Calculated properties

cubic Li2S (110) surface, t_film = 10.1 Å
functional: HSE06@PBE
electron affinity: 1.72 eV